Computed values

At the RPBE level, Ir self-diffusion along the coincidence interface of Ir(111) with O-terminated α-quartz SiO2(0001) (surface cell ratio 13:4, misorientation 13.9°, ε1 = -0.4% and ε2 = -0.4% in SiO<sub>2</sub>) (remark: the same calculation in r2SCAN missed its lab check; an idealized interface; metastable, as the host can rebuild around the defect) shows a migration activation energy of Ir monovacancies along [-101] of 2.00 eV, a migration activation energy of Ir monovacancies along [1-21] of 2.00 eV, an activation energy for Ir self-interstitial migration along [-101] of 2.09 eV and an activation energy for Ir self-interstitial migration along [1-21] of 2.09 eV.